First-principles data

- K4HgP2 (space group R-3m, no. 166), +1% biaxial strain in the (11-20) plane: DFT (r2SCAN) mean electron mass 0.31 electron masses